Q: What does PBE+rVV10L give for a neutral N vacancy in rock-salt HfN (Fm-3m) (32-atom cell, N-rich) (remark: doubtful: it includes the strain energy of another functional's geometry)?
A: The E$_{f}$ is 3.35 eV.

Task: estimate the DFT-LDA result for a neutral Li interstitial in Sc$_{5}$InN$_{6}$ (P$\bar{3}$m1) (36-atom supercell, elemental reference states) (remark: doubtful: it includes the strain energy of another functional's geometry).
Answer: E$_{f}$ 1.76 eV

Task: estimate the DFT-LDA result for a neutral lithium interstitial defect in hexagonal WVS4 (P-6m2) (24-site supercell, all Δμ = 0 relative to the elemental phases) (remark: doubtful: it includes the strain energy of another functional's geometry).
Answer: E$_{f}$ -2.29 eV

Q: What does MACE-MPA-0 (machine-learned potential) give for a neutral Te vacancy in rock-salt PbTe (Fm-3m) (32-atom cell, Pb-rich)?
A: The E$_{f}$ is 0.81 eV.